When a freestanding 0.77 nm thick membrane with (100) surface orientation, made of iridium (Fm3̄m, #225) (slab of 4 atomic layers, ordered O adlayer (6.7 atoms/nm²) on the top surface) is calculated with RPBE on rescaled r2SCAN geometries, the N(E_F) per atom of the conductor is 1.37 states/(eV atom).

We ran HSE06 (partly with r2SCAN force constants) + T-matrix and Boltzmann transport on a H_{O} center in m-hafnium oxide (threefold O site, charge -1, H relaxed off the site, no free-carrier scattering, 1e20 defects/cm³, 300 K, relaxation-time approximation) (remark: the same calculation in r2SCAN missed its lab check on dopants that give free carriers; the defect's scattering is probably a little low; the change in the bonds probably reaches beyond the atoms calculated; the host's anharmonic force constants fit less well than usual; rough, as an atom is too loosely held to be harmonic) and found that its ν at 50% cumulative κ_L is 2.2 THz and its phonon MFP at 50% thermal conductivity accumulation is 27 nm.

We ran r2SCAN+rVV10 on the etch step (*Si)2(*SiH)SiH + H2O(g) + H2O(g) → (*Si)2(*SiH)Si(OH) + H2(g) + H2O(g) (H2O replacing H, with a second H2O as the proton's relay) on (2×1) Si(100) with H on every dimer atom, one each (1.18 nm² surface cell) (remark: not checked against measurements) and found that its coadsorption energy of the two molecules before reaction (negative = bound) is -0.66 eV, its reaction energy from the separated reactants to the separated products is -0.60 eV, its energy of reaction from the isolated reactants to the adsorbed products, without desorption is -1.07 eV and its ΔE_des for both gaseous products is 0.47 eV.

When an In_{Al} center in α-alumina (R3̄c, #167) (charge +1, spin 1/2, about C1 symmetry, nucleus: In with 6 O at 1.99 to 2.37 Å, part of the defect, 2.37 Å from the atom with the most spin) is calculated with r2SCAN on HSE06 geometries (remark: the isotropic part lacks core polarization), the Fermi contact hyperfine parameter a of ¹¹⁵In is -160 MHz and the ¹¹⁵In dipolar hyperfine coupling T (A∥ = A_iso + 2T) is 4.72 MHz.

We ran r²SCAN on a Ga atom (bonded to 4 O; 2.23 Å from the defect) at an O vacancy (charge +2; the missing O was bonded to 2 Ga and 1 Zn; nearest metals Zn at 1.9 Å, Ga at 2.2 Å, Zn at 2.5 Å, Zn at 2.6 Å and Ga at 2.9 Å) in amorphous 1:1:2 indium-gallium-zinc oxide (remark: such values missed their lab check; a learned potential made the glass; includes a lasting rearrangement of the glass) and found that its C_Q(⁷¹Ga) is 29.8 MHz and its electric field gradient asymmetry parameter is 0.33.

We ran r2SCAN with semicore states on a Zn atom (bonded to 4 O at 1.87 to 2.16 Å) in amorphous 2:1:3 indium-gallium-zinc oxide (quenched, defect-free, sample ID 1) (remark: such values missed their lab check; a learned potential made the glass) and found that its ⁶⁷Zn NMR quadrupolar coupling parameter C_Q is -34.9 MHz.

We ran r2SCAN+rVV10//rev-vdW-DF2 on cleavage of adsorbed cyclo[CH(SiCl₂)CHCHCHCH] into adsorbed cyclopentadienyl and adsorbed SiCl₂ on the mixed Co/Si-terminated CoSi(100) surface (remark: not checked against measurements; the slab's lower magnetic state isn't used) and found that its reaction energy with each species adsorbed separately is 0.23 eV.

We ran a collision-limit estimate on CCSD(T)//PBE0-D3(BJ) on the gas-phase reaction SbCl3(NHMe2) → SbCl3 + HNMe2 (remark: not checked against measurements) and found that its log10 k_∞ (s⁻¹), upper bound, 200 °C is 11.7 and its log10 k_∞ (s⁻¹), upper bound, 300 °C is 12.8.

When an O atom (of a hydroxyl; neighbours Ga at 1.86 Å (which has 4 O), Ga at 1.96 Å (5 O); H at 0.994 Å; 0.99 Å from the defect) at interstitial H (charge +1; as a hydroxyl; nearest metals Ga at 2.4 Å, Ga at 2.5 Å, Ga at 2.6 Å, Ga at 2.7 Å and Ga at 3.2 Å) in am-Ga₂O₃ is calculated with r2SCAN with a full core hole (remark: such values missed their lab check; a learned potential made the glass), the oxygen K-edge absorption threshold shift ΔE relative to the same atom in the absence of the defect is 1.42 eV and the O K-edge XANES centroid shift (same atom, with defect minus without) is 0.96 eV.

When gaseous InF3 (name: indium trifluoride) is calculated with ωB97M-V//ωB97X-D3(BJ), the cation energy change on optimisation from the neutral molecule's geometry is -1.14 eV and the ΔE_relax (anion, neutral geometry → anion geometry) is -1.09 eV.

We ran PBE0-D3(BJ) on the gas-phase reaction RuCp(allyl)(CO) + H2 → Ru(allyl)H(CO) + CpH (remark: not checked against measurements) and found that its enthalpy change of the reaction at 298 K is 230.5 kJ mol⁻¹ and its entropy of reaction at 298 K and 1 bar is 81 J/(mol K).

When a freestanding 0.89 nm thick membrane with (100) surface orientation, made of copper (Fm3̄m, #225) (5 monolayers) is calculated with r²SCAN, the N(E_F) is 0.300 states/(eV atom).

When an N atom (in C10H24N3W; bonded to 2 C and W) of the adsorbed product of the step O-H* + W(NtBu)2(NMe2)2 → O-W(NtBu)2(NMe2)* + HNMe2 on α-cristobalite SiO₂(101) with 4.9 Q³ silanols/nm² (at a coverage of 0.61/nm²) is calculated with HSE06 ΔSCF on r2SCAN+rVV10 geometries (remark: its lab check passed, but had no case like this; the product may have lower forms), the E_B(N 1s) (adsorbate-free surface E_vac = 0, calibrated to one experimental line) is 404.15 eV.

We ran LAK ΔSCF on r2SCAN geometries on an O atom (neighbours Ga at 1.91 Å (which has 5 O), Zn at 1.94 Å (4 O), In at 2.07 Å (6 O)) in amorphous 2:1:2 indium-gallium-zinc oxide (quenched, defect-free, sample ID 1) (remark: not checked against measurements; a learned potential made the glass) and found that its O 1s binding energy relative to the average for oxygen in the defect-free film is -0.23 eV.

We ran r2SCAN+rVV10 on the reaction Hf(NMe2)4 → C8H23HfN4* + H* (by C-H scission; Hf(NMe2)4 = tetrakis(dimethylamido)hafnium) on bare molybdenum(110) (1.12 nm² supercell) (remark: not checked against measurements) and found that its E(adsorbed products) − E(separated reactants) is -4.46 eV.

We ran r²SCAN on a Zn atom (bonded to 6 O; 3.89 Å from the defect) at interstitial H (charge -1; as H on metal; nearest metals In at 1.8 Å, In at 2.0 Å, Ga at 2.7 Å, Zn at 2.7 Å and Zn at 3.0 Å) in am-InGaZnO₄ (remark: such values missed their lab check; a learned potential made the glass; usually not the lowest form at this charge; includes a lasting rearrangement of the glass; the sign means little, as η is near 1) and found that its ⁶⁷Zn NMR quadrupolar coupling parameter C_Q is -16.7 MHz and its electric field gradient asymmetry parameter is 0.91.

When the reaction Pt(CH3C(O)CHC(CH2)O)* → Pt* + CH3C(O)CHC(CH2)O* on Si-terminated PtSi(011) (axes b < a < c) is calculated with RPBE//rev-vdW-DF2 (remark: this method puts whole depositions too far uphill), the reaction energy with each species adsorbed separately is 0.06 eV.

When the polar Pca2₁ phase of ZrO₂ with 6.25 cat.% Ti ((111) film, -2% biaxial strain, one Zr₃₀Ti₂O₆₄ SQS, lowest-barrier unconstrained switching path found, 32 f.u.) is calculated with r2SCAN+rVV10 (remark: not checked against measurements), the polarization reversal barrier is 20.3 meV per formula unit.

We ran r2SCAN+rVV10 with PBEsol's Born charges and ε∞ on perovskite SrTiO₃:Ca (4 Ca_Sr per 8 f.u.) (one quasi-random cell, (001) film at -1% biaxial strain, space group Pm, pseudocubic axes a ≤ b, single domain at 0 K and fixed strain) (remark: this method missed its lab check; the perovskite cell's tilts and polarity may come from its cation order; for one orientation of the dopants; seems to include a switch that may be irreversible; the cell is polar, so this may be a frozen ferroelectric's response; r2SCAN+rVV10 missed a lab check of how strain shifts anatase's soft mode; omits the quantum motion that keeps real SrTiO3 non-polar) and found that its induced OOP polarization at 1 MV/cm (dielectrically softer sense) is 53.73 μC/cm2 and its energy-storage density W at 1 MV/cm normal to the film in the softer sense is 2.51 J/cm³.

When Sc-substituted rutile TiO₂ (8-f.u. supercell, 2 Sc_Ti, 1 oxygen vacancy) (lowest-energy atomic arrangement found, Imm2 after optimization at zero stress, referred to ideal rutile axes a ≤ b) is calculated with PBEsol (remark: not checked against measurements), the a-axis length is 4.650 Å, the b-axis length is 4.650 Å, the c-axis length is 3.045 Å, the volume per formula unit is 32.85 Å^3 and the max(abs(α − 90°), abs(β − 90°), abs(γ − 90°)) is 3.8 deg.

When an O atom (bonded to 1 In and 3 Zn; 3.19 Å from the defect) at interstitial H (charge -1; as a hydroxyl; nearest metals In at 2.6 Å, Zn at 2.7 Å, In at 2.8 Å, Zn at 2.8 Å and Zn at 2.9 Å) in amorphous InZnO_x (In/Zn = 1/2) is calculated with r²SCAN (remark: not checked against measurements; a learned potential made the glass; metals trap two of the electrons, and in HSE06 such forms are almost never as stable as charge +1; includes a lasting rearrangement of the glass; without the cell's charged background, about 0.2 eV higher per unit of positive charge; with the core hole its sign may differ), the initial-state oxygen 1s core-electron binding energy minus its mean value in the film without defects is -0.18 eV and the O 1s BE shift (initial state only, same atom, defective minus pristine) is 0.00 eV.

We ran DD-PBE0 on HSE06 geometries on the Oᵢ–Al_{Si} pair in β-silicon nitride (P6₃/m, #176) (charge 0, spin 1/2, about C1 symmetry, nucleus: N with 2 Si at 1.73 to 1.74 Å and 1 Al at 1.84 Å, 2.33 Å from the atom with the most spin) and found that its isotropic part of the nitrogen-14 hyperfine tensor is 20.0 MHz, its ¹⁴N anisotropic hyperfine constant b (A∥ = a + 2b) is 20.3 MHz, its ¹⁴N nuclear quadrupole coupling constant is -1.70 MHz and its spin density integrated over the atom's Voronoi cell is 0.389 electrons.

When the gas-phase reaction SnCl3(dmae) → SnCl3 + dmae (dmae: 2-dimethylaminoethoxo) is calculated with ωB97M-V//PBE0-D3(BJ) (remark: not checked against measurements), the bond dissociation energy at 298 K (as an enthalpy) is 363.5 kJ mol⁻¹, the G(products) − G(reactants) at 298 K and 1 bar is 299 kJ mol⁻¹, the G(products) − G(reactants) at 500 K and 1 bar is 254 kJ mol⁻¹ and the G(products) − G(reactants) at 700 K and 1 bar is 211 kJ mol⁻¹.

When the bound vacancy–hydrogen pair in palladium (Fm3̄m, #225) (vacancies in thermal equilibrium, H₂ partial pressure of 1 bar, neglecting compound formation) is calculated with r2SCAN+rVV10 on rescaled r2SCAN geometries (remark: not checked against measurements; run without spin, though r2SCAN would give the crystal moments), the log10 of the hydrogen solubility (atoms per host atom) at 100 °C is -15.5, the log10 of the hydrogen solubility (atoms per host atom) at 400 °C is -9.7 and the log10 of the hydrogen solubility (atoms per host atom) at 800 °C is -7.0.

We ran r²SCAN on an ordered alloy with Cd on 1 of 8 Al sites in AlN (P63mc) (wurtzite structure, neutral Al7CdN8 cell of symmetry P3m1, in tension along [0001], other stresses relaxed) and found that its stored elastic energy at 13.8% elongation is 176.2 meV/atom.

When Ba dissolved interstitially in amorphous silicon nitride SiN:H with 20% H (net charge +2, mean of per-cell minimum-energy sites) is calculated with r²SCAN (remark: this method missed its lab check; the glass is a bond-switching model; the guest binds to a flaw of the glass in some cells), the nearest-neighbor distance of Ba is 2.65 Å.

We ran RPBE + defect scattering theory on a Ni_{Si} center in vanadium disilicide (P6₂22, #180) (remark: not checked against measurements; only the initial slope, as a whole at.% may add far less) and found that its direction-averaged residual resistivity per atomic percent in the dilute limit is 50.2 μΩ cm per at.%.

We ran rev-vdW-DF2 on decomposition of adsorbed Ti(HBr)(NH₂)Br₃ to adsorbed Ti(NH₂)Br₃ and adsorbed HBr on N/Ti-terminated TiN(100) (remark: this method missed its lab check; a bond is so stretched that an adsorbate may be little more than its pieces; freeing the products takes more than this barrier; only an estimate, as no saddle converged; a reactant or product has no intact minimum) and found that its activation energy from the adsorbed reactant is 0.04 eV.

We ran scalar-relativistic MP2 on an isolated pair of neutral N and Na atoms (lowest electronic state found, relative to the separate atoms) (remark: not checked against measurements) and found that its V(r = 0.3 Å) is 846.0 eV, its V(r = 0.35 Å) is 592.6 eV, its V(r = 0.4 Å) is 421.2 eV, its V(r = 0.45 Å) is 303.9 eV, its V(r = 0.5 Å) is 222.1 eV and its V(r = 0.6 Å) is 123.9 eV.

We ran PBE0-D3(BJ) on gaseous InBr2 and found that its d_In-Br (central atom-ligand bond) is 2.501 Å, its IAO charge on the central In is 0.58 e and its net atomic charge of the central indium atom by Bader partitioning is 0.99 e.

When the reaction Ru(acac)(CO)* → Ru(CO)* + acac* on Ru(10-11) (acac: acetylacetonate) is calculated with rev-vdW-DF2 (remark: the barrier may be too low, as DFT didn't follow the whole path), the d_TS(Ru-O), breaking bond is 2.82 Å, the ν_imag of the transition state (magnitude, slab frozen) is 25 1/cm, the total net Bader charge of the adsorbed species in the TS geometry is -1.17 e and the zero-point energy correction to the forward activation energy is -0.03 eV.

We ran rev-vdW-DF2 on an ordered monolayer of the carboxylic acid C19H38O2 (R-COOH → RCOO* + H*, R = octadecyl, H* on a surface anion) on bare Cu2O(111) (4.84 molecules per nm², 3 per cell) (remark: not checked against measurements; a non-stoichiometric surface may be more stable; not every molecule is bonded to the surface; protons moved, so the layer isn't quite the equation's product; includes a rearrangement of the surface) and found that its monolayer formation energy per molecule from the uncoated substrate and the vapor (negative values favorable) is -2.75 eV and its reaction energy per unit area relative to the uncoated surface and gas-phase molecules (negative = favorable) is -13.3 eV/nm².